Relaxed structures from a DFT study of an ordered alloy with As on 1 of 16 Ge sites in Ge (Fd-3m); neutral Ge15As cell of symmetry F-43m, in shear on (111) along [11-2]

They can include metastable forms, forms that only their symmetry keeps from distorting, and reference structures, such as a clean host or a free molecule. Many lattices were held, and may come from another functional.

The crystal with its guest (Ge15As), relaxed in RPBE with its shear strain held at 38.5% and its other strains free:
{"group": "Cm", "cell": {"a": 13.373, "b": 8.434, "c": 9.22, "beta": 133.21}, "sites": [["As", "2a", 0.0001, 0, 0.0208], ["Ge", "2a", 0.0001, 0, 0.5076], ["Ge", "2a", 0.0003, 0.5, 0.0133], ["Ge", "2a", 0.0006, 0.5, 0.5116], ["Ge", "2a", 0.2441, 0.5, 0.8626], ["Ge", "2a", 0.2494, 0, 0.8584], ["Ge", "2a", 0.2499, 0.5, 0.3591], ["Ge", "2a", 0.2558, 0, 0.3741], ["Ge", "4b", 0.25, 0.2536, 0.5103], ["Ge", "4b", 0.2504, 0.2463, 0.0106], ["Ge", "4b", 0.4997, 0.2483, 0.3624], ["Ge", "4b", 0.4997, 0.2515, 0.863]]}

The crystal with its guest (Ge15As), relaxed in RPBE with its shear strain held at 31.5% and its other strains free:
{"group": "Cm", "cell": {"a": 13.53, "b": 8.407, "c": 9.485, "beta": 134.39}, "sites": [["As", "2a", 0.4849, 0.5, 0.9848], ["Ge", "2a", 0.3787, 0.5, 0.6223], ["Ge", "2a", 0.3787, 0.5, 0.1351], ["Ge", "2a", 0.3863, 0, 0.1365], ["Ge", "2a", 0.3864, 0, 0.6364], ["Ge", "2a", 0.4908, 0, 0.9907], ["Ge", "2a", 0.493, 0.5, 0.4928], ["Ge", "2a", 0.4945, 0, 0.4944], ["Ge", "4b", 0.1333, 0.2491, 0.6334], ["Ge", "4b", 0.1349, 0.2497, 0.1349], ["Ge", "4b", 0.2426, 0.2465, 0.4937], ["Ge", "4b", 0.2426, 0.2465, 0.9914]]}

The crystal with its guest (Ge15As), relaxed in RPBE with its shear strain held at 35% and its other strains free:
{"group": "Cm", "cell": {"a": 13.464, "b": 8.431, "c": 9.443, "beta": 134.43}, "sites": [["As", "2a", 0.0001, 0, 0.0179], ["Ge", "2a", 0, 0.5, 0.5089], ["Ge", "2a", 0.0001, 0, 0.5065], ["Ge", "2a", 0.2438, 0.5, 0.8635], ["Ge", "2a", 0.2499, 0, 0.8618], ["Ge", "2a", 0.2499, 0.5, 0.3613], ["Ge", "2a", 0.2561, 0, 0.3763], ["Ge", "2a", 0.4999, 0, 0.0107], ["Ge", "4b", 0.2494, 0.2537, 0.508], ["Ge", "4b", 0.2508, 0.2466, 0.0094], ["Ge", "4b", 0.4999, 0.2487, 0.3649], ["Ge", "4b", 0.5, 0.2509, 0.8643]]}
